Calculated properties

compound; case; theory; remark; reaction energy from separated reactants to separated products [eV]; reaction energy to the adsorbed product state, referenced to the separated reactants, before desorption [eV]; E_des of the gaseous product [eV]
β-Si₃N₄(0001) with 6.0 surface NH₂ and 6.0 surface NH species per square nanometre; "reaction N-SiH3* + H → N-SiH2* + H2 (hydrogen abstraction by a radical; following N-H* + SiH3(NiPr2) → N-SiH3* + HNiPr2; the grafted Si is bonded to one NH of the surface), surface cell area 1.50 nm²"; r²SCAN+rVV10; not checked against measurements; -0.75; -0.80; 0.05